Computed values

tetragonal BeGa2SiAs4 (space group I-4, no. 82) | G0W0 with spin-orbit coupling | calculated E_gap 1.80 eV
Im-3m W(110) on I4/mmm Ba2SnO4(001) | r2SCAN+rVV10 with HSE06 band edges (remark: this method failed a lab check: a barrier's change between two metals on one substrate) | Schottky barrier height for electrons 0.522 eV | Schottky barrier height for holes 3.90 eV
film of cubic LiBr(100) on orthorhombic CdP2(100) | r2SCAN+rVV10 | ideal work of separation (W_sep) 0.360 J/m² | shortest distance across the interface 2.67 Å | interface dipole Δ -0.0264 eV
tetragonal Zr2Ti2Cu2O (space group I4/mmm, no. 139) | r2SCAN (remark: the crystal is unstable) | energy released on reaction with solid magnesium 0.74 eV per Mg atom
InAs1−xSbx (x = 0.0625)/In0.6875Ga0.3125As0.4375Sb0.5625 heterojunction on InAs(001) | HSE06 with spin–orbit coupling | conduction band offset (second layer relative to the first layer) 0.315 eV | valence band offset (first layer relative to the second layer) -0.395 eV | calculated energy gap of the first layer 0.212 eV | calculated energy gap of the second layer 0.131 eV
film of trigonal SiO2(10-10) on wolframite-type NiWO4(120) | r2SCAN+rVV10 with HSE06 band edges | valence band offset (film relative to the substrate) -1.23 eV | conduction band offset (film relative to the substrate) 2.74 eV
Fm-3m MgO(100) on Pa-3 RuSe2(100) | r2SCAN+rVV10 with HSE06 band edges | valence band offset (film relative to the substrate) -0.719 eV | conduction band offset (film relative to the substrate) 4.75 eV
Fm-3m Au(100) on Im-3m Ta(100) | r2SCAN+rVV10 | ideal work of separation (W_sep) 4.28 J/m² | shortest distance across the interface 2.77 Å | work function difference (film minus the substrate) 1.23 eV
fcc Cu(110) on top of wurtzite-stannite Cu2ZnSiS4(010) | r2SCAN+rVV10 with HSE06 band edges (remark: this method failed a lab check: a barrier's change between two metals on one substrate) | Schottky barrier height for electrons 1.78 eV | Schottky barrier height for holes 0.924 eV
monoclinic NbW9 (space group P2/m, no. 10), (012) surface | r2SCAN | surface energy γ 3.69 J/m²
film of α-Li2O(111) on rhombohedral LaAlO3(0001) | r2SCAN+rVV10 | ideal work of separation (W_sep) 0.856 J/m² | shortest distance across the interface 1.88 Å | interface dipole Δ -0.434 eV
film of body-centered cubic Mo(110) on cubic TiN(100) | r2SCAN+rVV10 | ideal work of separation (W_sep) 2.62 J/m² | shortest distance across the interface 2.17 Å | work function difference (film minus the substrate) 1.93 eV
film of orthorhombic YAlO3(100) on cubic Y2O3(110), coincidence cell 2 | r2SCAN+rVV10 | ideal work of separation (W_sep) 1.84 J/m² | shortest distance across the interface 2.19 Å | interface dipole Δ 1.37 eV
Fm-3m Al(111) on F-43m CuI(111)A, fit 3 | r2SCAN+rVV10 | shortest distance across the interface 2.49 Å | interface dipole Δ -0.580 eV
film of α-W(100) on B1 MgO(100) | r2SCAN+rVV10 (remark: this method failed a lab check: work of separation) | ideal work of separation (W_sep) 0.957 J/m²
film of face-centered cubic Au(100) on cubic BaZrO3(100) | r2SCAN+rVV10 | shortest distance across the interface 2.55 Å | interface dipole Δ 1.50 eV
film of face-centered cubic Au(100) on cubic ZrN(100) | r2SCAN+rVV10 | ideal work of separation (W_sep) 2.26 J/m² | shortest distance across the interface 2.79 Å | work function difference (film minus the substrate) 3.03 eV
Fm-3m Al(110) on P42/mnm ZnF2(100), fit 3 | r2SCAN+rVV10 (remark: this method failed a lab check: work of separation) | ideal work of separation (W_sep) 1.03 J/m²
tetragonal HfRu2RhIn2 (space group P4/mmm, no. 123), partner: GaN(10-10) | r2SCAN with HSE06's edges | electron Schottky barrier at the interface with GaN(10−10) from r2SCAN using HSE06 band edges 1.32 eV | r2SCAN hole SBH in contact with GaN(10−10) using band edges from HSE06 1.88 eV
R-3m PdCoO2(01-12) on R32 Ga7Te10(01-12) | r2SCAN+rVV10 with HSE06 band edges (remark: this method failed a lab check: a barrier's change between two metals on one substrate) | Schottky barrier height for electrons 0.711 eV | Schottky barrier height for holes 0.777 eV
In0.25Ga0.75As0.75Sb0.25/In0.125Al0.625Ga0.25As0.4375Sb0.5625 heterojunction on InP(001) | HSE06 with spin–orbit coupling | conduction band offset (second layer relative to the first layer) 0.817 eV | valence band offset (first layer relative to the second layer) 0.0565 eV | calculated energy gap of the first layer 0.534 eV | calculated energy gap of the second layer 1.41 eV
film of orthorhombic Ag2O3(010) on orthorhombic Y3TaO7(010) | r2SCAN+rVV10 | ideal work of separation (W_sep) 1.29 J/m² | shortest distance across the interface 1.93 Å | interface dipole Δ 0.148 eV
orthorhombic BeGeN2 (space group Pna21, no. 33) | TASK | calculated direct–fundamental bandgap difference (TASK) 0.00 eV
In0.1875Ga0.8125As0.3125Sb0.6875/AlSb on InAs(001) | HSE06 with spin–orbit coupling | conduction band offset (second layer relative to the first layer) 0.746 eV | valence band offset (first layer relative to the second layer) 0.333 eV | calculated energy gap of the first layer 0.340 eV | calculated energy gap of the second layer 1.42 eV
film of trigonal SrMg2Bi2(10-11) on trigonal CaMg2Bi2(10-11) | r2SCAN+rVV10 with HSE06 band edges | valence band offset (film relative to the substrate) -0.134 eV | conduction band offset (film relative to the substrate) -0.140 eV
film of orthorhombic PtGeSe(010) on SiC(100) [F-43m] | r2SCAN+rVV10 | shortest distance across the interface 2.06 Å | interface dipole Δ -0.919 eV
film of B1 LiF(100) on hexagonal WSe2(0001) | r2SCAN+rVV10 | ideal work of separation (W_sep) 0.300 J/m² | shortest distance across the interface 3.07 Å | interface dipole Δ -0.109 eV
Pd/AlP(001) stack | r2SCAN with HSE06 band edges (remark: this method failed a lab check: a barrier's change between two contacts on one III–V crystal; this method failed a lab check: a barrier's change between two nitrides or other such compounds on Si or Ge) | Schottky barrier height for electrons 0.867 eV | Schottky barrier height for holes 1.39 eV
rhombohedral ZrTa2C2 (space group R-3m, no. 166), (01-15) surface | r2SCAN | surface energy γ 2.23 J/m²
film of cubic ZrO2(110) on triclinic In4Sn3O12(001), coincidence cell 2 | r2SCAN+rVV10 with HSE06 band edges | valence band offset (film relative to the substrate) 0.966 eV | conduction band offset (film relative to the substrate) 3.18 eV
Fd-3m Si(111) on P63/mmc GaSe(0001) | r2SCAN+rVV10 with HSE06 band edges | valence band offset (film relative to the substrate) 0.408 eV | conduction band offset (film relative to the substrate) -0.270 eV; vs experiment: the interface of Si with GaSe: valence band offset 0.74 eV (in size, amorphous Si on cleaved GaSe, photoemission), conduction band offset 0.2 eV (in size, amorphous Si on cleaved GaSe, photoemission)
oxygen in silver at 750 K | r2SCAN | free energy of solute segregation to grain boundaries -0.321 eV | segregation energy at the most favourable site -0.703 eV | misfit volume ΔV 13.2 Å3